Simulation summary

## YRh$_3$As$_2$ (C2/m)
DFT-r2SCAN results
As 4p orbital occupancy per atom: 3.5
occupied As 4p band centre relative to E$_F$: -4.84 eV